Computed values

Formula	System	Theory	Remark	Result
amorphous indium gallium oxide with an atomic In:Ga ratio of 1:2	O atom (bonded to 3 Ga; to 1 In and 2 Ga without the defect; 2.60 Å from the defect) at an O vacancy with two H 3.5 and 4.1 Å away (charge 0; as two H on metals; the missing O was bonded to 1 In and 2 Ga; the metals nearest to the vacant site are Ga at 2.0 Å, In at 2.0 Å, Ga at 2.3 Å, In at 3.0 Å and In at 3.5 Å)	LAK on r2SCAN geometries	such values missed their lab check; a learned potential made the glass	¹⁷O quadrupole coupling constant (C_Q) 4.11 MHz
amorphous In-Ga-Zn-O (In:Ga:Zn = 1:2:1)	O atom (bonded to 1 Ga and 2 Zn; 2.69 Å from the defect) at an O vacancy holding two H (charge 0; as two H on metals; the missing O was bonded to 1 In, 1 Ga and 1 Zn; nearest metals Zn at 1.8 Å, Ga at 2.1 Å, In at 2.6 Å, Ga at 3.1 Å and Ga at 3.2 Å)	LAK on r2SCAN geometries	such values missed their lab check; a learned potential made the glass	¹⁷O quadrupole coupling constant (C_Q) 5.47 MHz
amorphous gallium zinc oxide with an atomic Ga:Zn ratio of 5:1	O atom (bonded to 3 Ga; 3.36 Å from the defect) at an O vacancy (charge +2; the missing O was bonded to 3 Ga; nearest metals Ga at 2.6 Å, Ga at 2.7 Å, Ga at 2.8 Å, Ga at 3.0 Å and Ga at 3.4 Å)	DFT-r2SCAN	such values missed their lab check; a learned potential made the glass	¹⁷O quadrupole coupling constant (C_Q) 5.01 MHz; EFG asymmetry parameter η 0.47
amorphous In-Ga-Zn-O (In:Ga:Zn = 1:4:1)	O atom (bonded to 1 Ga and 2 Zn; 3.91 Å from the defect) at an O vacancy (charge 0; the missing O was bonded to 2 Ga and 1 Zn; nearest metals Ga at 1.5 Å, Ga at 1.6 Å, Zn at 2.2 Å, Zn at 3.6 Å and Zn at 3.6 Å)	DFT-r2SCAN	such values missed their lab check; a learned potential made the glass	¹⁷O quadrupole coupling constant (C_Q) 3.16 MHz; EFG asymmetry parameter η 0.72
amorphous indium gallium oxide with an atomic In:Ga ratio of 1:5	O atom (bonded to 3 Ga; to 4 Ga without the defect; 2.50 Å from the defect) at interstitial H (charge -1; as a hydroxyl; nearest metals Ga at 2.5 Å, Ga at 2.5 Å, Ga at 2.6 Å, Ga at 2.6 Å and Ga at 3.0 Å)	LAK on r2SCAN geometries	such values missed their lab check; a learned potential made the glass; metals trap two of the electrons, and in HSE06 such forms are almost never as stable as charge +1	¹⁷O quadrupole coupling constant (C_Q) 4.24 MHz
amorphous In-Ga-Zn-O (In:Ga:Zn = 1:3:6)	O atom (bonded to 1 Ga and 3 Zn; 3.88 Å from the defect) at an O vacancy holding one H (charge +1; as H on metal; the missing O was bonded to 4 Zn; nearest metals Zn at 1.8 Å, Zn at 2.1 Å, Zn at 2.7 Å, Zn at 2.8 Å and Ga at 3.5 Å)	LAK on r2SCAN geometries	such values missed their lab check; a learned potential made the glass	¹⁷O quadrupole coupling constant (C_Q) 2.81 MHz
amorphous In-Ga-Zn-O (In:Ga:Zn = 2:1:1)	O atom (bonded to 1 In, 1 Ga and 2 Zn at 1.88 to 2.23 Å), defect-free, quenched sample 8	DFT-r2SCAN	such values missed their lab check; a learned potential made the glass	¹⁷O quadrupole coupling constant (C_Q) 4.00 MHz; EFG asymmetry parameter η 0.59
amorphous In-Ga-Zn-O (In:Ga:Zn = 1:1:4)	O atom (bonded to 1 Ga and 2 Zn; 2.66 Å from the defect) at an O vacancy holding two H (charge +2; as one H on metal and a hydroxyl; the missing O was bonded to 2 In and 2 Zn; nearest metals In at 1.9 Å, Zn at 2.1 Å, Zn at 2.2 Å, Ga at 3.1 Å and In at 3.2 Å)	HSE06 on r2SCAN geometries	such values missed their lab check; a learned potential made the glass	¹⁷O quadrupole coupling constant (C_Q) 4.82 MHz
amorphous indium gallium oxide with an atomic In:Ga ratio of 1:1	O atom (bonded to 3 In; 3.41 Å from the defect) at an O vacancy holding one H (charge +1; as H on metal; the missing O was bonded to 1 In and 2 Ga; nearest metals Ga at 1.9 Å, Ga at 1.9 Å, In at 2.4 Å, In at 3.4 Å and Ga at 3.5 Å)	DFT-r2SCAN	such values missed their lab check; a learned potential made the glass	¹⁷O quadrupole coupling constant (C_Q) 5.49 MHz; EFG asymmetry parameter η 0.53
amorphous gallium zinc oxide with an atomic Ga:Zn ratio of 1:5	O atom (bonded to 1 Ga and 3 Zn at 1.93 to 2.16 Å), defect-free, quenched sample 6	DFT-r2SCAN	such values missed their lab check; a learned potential made the glass; the sign means little, as η is near 1	¹⁷O quadrupole coupling constant (C_Q) 4.01 MHz; EFG asymmetry parameter η 0.90
amorphous indium zinc oxide with an atomic In:Zn ratio of 1:3	O atom (bonded to 2 In and 2 Zn; 3.19 Å from the defect) at an O vacancy with one H 3.5 Å away (charge -1; as H on metal; the missing O was bonded to 1 In and 3 Zn; the metals nearest to the vacant site are Zn at 1.5 Å, Zn at 2.0 Å, Zn at 2.1 Å, In at 2.1 Å and In at 3.5 Å)	LAK on r2SCAN geometries	such values missed their lab check; a learned potential made the glass; it may ionize in a larger cell; metals trap two of the electrons, and in HSE06 such forms are almost never as stable as charge +1	¹⁷O quadrupole coupling constant (C_Q) 2.77 MHz
amorphous indium zinc oxide with an atomic In:Zn ratio of 2:1	O atom (bonded to 3 In and 1 Zn; 3.86 Å from the defect) at an O vacancy with one H 3.8 Å away (charge -1; as H on metal; the missing O was bonded to 3 In and 1 Zn; the metals nearest to the vacant site are Zn at 1.8 Å, In at 1.8 Å, In at 2.2 Å, Zn at 2.9 Å and In at 3.2 Å)	HSE06 on r2SCAN geometries	such values missed their lab check; a learned potential made the glass; it may ionize in a larger cell; metals trap two of the electrons, and in HSE06 such forms are almost never as stable as charge +1	¹⁷O quadrupole coupling constant (C_Q) -1.14 MHz
amorphous In-Ga-Zn-O (In:Ga:Zn = 1:1:2)	O atom (bonded to 2 In, 1 Ga and 1 Zn; 2.99 Å from the defect) at an O vacancy with one H 3.1 Å away (charge -1; as H on metal; the missing O was bonded to 1 In, 1 Ga and 2 Zn; the metals nearest to the vacant site are In at 1.7 Å, In at 2.1 Å, Zn at 2.2 Å, Ga at 2.7 Å and Zn at 3.2 Å)	HSE06 on r2SCAN geometries	such values missed their lab check; a learned potential made the glass; metals trap two of the electrons, and in HSE06 such forms are almost never as stable as charge +1; includes a lasting rearrangement of the glass	¹⁷O quadrupole coupling constant (C_Q) -2.89 MHz
amorphous In-Ga-Zn oxide (In:Ga:Zn = 1:3:2)	O atom (bonded to 1 In, 1 Ga and 2 Zn; 2.51 Å from the defect) at an O vacancy (charge +2; the missing O was bonded to 2 Ga and 1 Zn; nearest metals Ga at 1.9 Å, Zn at 2.1 Å, Ga at 2.6 Å, Ga at 3.2 Å and Zn at 3.3 Å)	LAK on r2SCAN geometries	such values missed their lab check; a learned potential made the glass	¹⁷O quadrupole coupling constant (C_Q) -2.11 MHz
amorphous In-Zn oxide (In:Zn = 5:1)	O atom (bonded to 3 In at 2.02 to 2.07 Å), defect-free, quenched sample 3	DFT-r2SCAN	such values missed their lab check; a learned potential made the glass	¹⁷O quadrupole coupling constant (C_Q) 4.70 MHz; EFG asymmetry parameter η 0.37
amorphous In-Ga-Zn-O (In:Ga:Zn = 2:1:3)	O atom (of a hydroxyl; neighbours Ga at 2.00 Å (which has 5 O), Zn at 2.04 Å (4 O), In at 2.35 Å (6 O); H at 0.974 Å; 0.97 Å from the defect) at interstitial H (charge +1; as a hydroxyl; nearest metals Ga at 2.4 Å, In at 2.5 Å, Zn at 2.6 Å, Zn at 2.7 Å and In at 3.2 Å)	LAK on r2SCAN geometries	such values missed their lab check; a learned potential made the glass; includes a lasting rearrangement of the glass	¹⁷O quadrupole coupling constant (C_Q) -5.85 MHz; EFG asymmetry parameter η 0.24
amorphous indium gallium oxide with an atomic In:Ga ratio of 2:1	O atom (bonded to 1 In and 2 Ga; to 2 In and 2 Ga without the defect; 2.84 Å from the defect) at an O vacancy (charge +2; the missing O was bonded to 1 In and 2 Ga; nearest metals Ga at 2.1 Å, In at 2.2 Å, Ga at 2.6 Å, Ga at 2.8 Å and In at 3.6 Å)	LAK on r2SCAN geometries	such values missed their lab check; a learned potential made the glass; includes a lasting rearrangement of the glass	¹⁷O quadrupole coupling constant (C_Q) 4.72 MHz
amorphous In-Ga-Zn-O (In:Ga:Zn = 4:2:3)	O atom (bonded to 3 In and 1 Zn; 3.50 Å from the defect) at an O vacancy holding one H (charge -1; as H on metal; the missing O was bonded to 3 In and 1 Zn; nearest metals In at 2.0 Å, In at 2.0 Å, Zn at 2.3 Å, In at 2.7 Å and Zn at 3.2 Å)	DFT-r2SCAN	such values missed their lab check; a learned potential made the glass; it may ionize in a larger cell; metals trap two of the electrons, and in HSE06 such forms are almost never as stable as charge +1	¹⁷O quadrupole coupling constant (C_Q) 2.33 MHz; EFG asymmetry parameter η 0.77
amorphous gallium zinc oxide with an atomic Ga:Zn ratio of 2:1	O atom (bonded to 1 Ga and 2 Zn; 2.83 Å from the defect) at an O vacancy with one H 2.2 Å away (charge -1; as H on metal; the missing O was bonded to 2 Ga and 1 Zn; the metals nearest to the vacant site are Ga at 1.2 Å, Zn at 1.9 Å, Ga at 2.4 Å, Ga at 2.7 Å and Zn at 3.1 Å)	LAK on r2SCAN geometries	such values missed their lab check; a learned potential made the glass; metals trap two of the electrons	¹⁷O quadrupole coupling constant (C_Q) 5.27 MHz
amorphous InGaZnO4	O atom (bonded to 1 In, 1 Ga and 1 Zn; to 1 In, 1 Ga and 2 Zn without the defect; 3.23 Å from the defect) at an O vacancy with one H 2.7 Å away (charge -1; as H on metal; the missing O was bonded to 1 In and 2 Zn; the metals nearest to the vacant site are Zn at 1.2 Å, Zn at 1.8 Å, In at 2.3 Å, Ga at 2.9 Å and Ga at 2.9 Å)	HSE06 on r2SCAN geometries	such values missed their lab check; a learned potential made the glass; metals trap two of the electrons, and in HSE06 such forms are almost never as stable as charge +1	¹⁷O quadrupole coupling constant (C_Q) 4.66 MHz
amorphous In-Ga-Zn-O (In:Ga:Zn = 3:2:1)	O atom (bonded to 2 In, 1 Ga and 1 Zn; 3.97 Å from the defect) at interstitial H (charge -1; as a hydroxyl; nearest metals Ga at 2.4 Å, In at 2.5 Å, In at 2.8 Å, In at 3.0 Å and In at 3.6 Å)	DFT-r2SCAN	such values missed their lab check; a learned potential made the glass; it may ionize in a larger cell; metals trap two of the electrons, and in HSE06 such forms are almost never as stable as charge +1	¹⁷O quadrupole coupling constant (C_Q) -3.31 MHz; EFG asymmetry parameter η 0.47
amorphous In-Ga-Zn-O (In:Ga:Zn = 10:1:1)	O atom (bonded to 3 In and 1 Zn; 3.45 Å from the defect) at an O vacancy (charge +2; the missing O was bonded to 2 In and 1 Zn; nearest metals Zn at 1.7 Å, In at 2.5 Å, In at 2.6 Å, In at 3.4 Å and In at 3.5 Å)	DFT-r2SCAN	such values missed their lab check; a learned potential made the glass	¹⁷O quadrupole coupling constant (C_Q) 1.80 MHz; EFG asymmetry parameter η 0.65
amorphous Ga2O3	O atom (bonded to 3 Ga; 2.97 Å from the defect) at an O vacancy (charge +2; the missing O was bonded to 3 Ga; nearest metals Ga at 2.0 Å, Ga at 2.2 Å, Ga at 2.6 Å, Ga at 3.1 Å and Ga at 3.4 Å)	DFT-r2SCAN	such values missed their lab check; a learned potential made the glass	¹⁷O quadrupole coupling constant (C_Q) 4.62 MHz; EFG asymmetry parameter η 0.67
amorphous In-Ga-Zn-O (In:Ga:Zn = 2:3:1)	O atom (bonded to 3 Ga; 3.69 Å from the defect) at interstitial H (charge +1; as a hydroxyl; nearest metals Ga at 2.3 Å, Ga at 2.5 Å, Ga at 2.5 Å, Ga at 2.9 Å and Zn at 3.0 Å)	DFT-r2SCAN	such values missed their lab check; a learned potential made the glass; includes a lasting rearrangement of the glass	¹⁷O quadrupole coupling constant (C_Q) 5.49 MHz; EFG asymmetry parameter η 0.35